Calculated properties

- Hf2Cr4Si5 (space group Ibam): r2SCAN maximum integrated spin magnetization within an atomic sphere 1.62 μB, energy of the most stable non-altermagnetic spin configuration with respect to the most stable altermagnetic one -20 meV per magnetic atom